Simulation summary

| formula | system | functional | remark | ⁷¹Ga quadrupolar coupling constant C_Q [MHz] |
|---|---|---|---|---|
| low-density amorphous InGaZnO4 (4.75 g/cm³) | Ga atom (bonded to 4 O; 3.32 Å from the defect) at an O vacancy (charge 0; the missing O was bonded to 1 In and 2 Zn; nearest metals In at 2.0 Å, Zn at 2.2 Å, Zn at 2.6 Å, Ga at 3.1 Å and Ga at 3.3 Å) | LAK on r2SCAN geometries | such values missed their lab check; a learned potential made the glass; includes a lasting rearrangement of the glass | 18.5 |